Simulation summary

## c-BN, pair made of a missing B atom and a Si-on-B substitution, net charge -2 e
DFT (r2SCAN) results
remark: such values missed their lab check, which had only other elements
initial-state B 1s binding-energy shift from the perfect crystal (one atom 2.2 Å from the defect's centre): -1.46 eV
initial-state B 1s binding-energy shift from the perfect crystal (mean over 2 atoms 2.8 Å from the defect's centre): -1.69 eV
initial-state B 1s binding-energy shift from the perfect crystal (mean over 4 atoms 3.3 Å from the defect's centre): -1.76 eV
initial-state B 1s binding-energy shift from the perfect crystal (one atom 3.7 Å from the defect's centre): -1.81 eV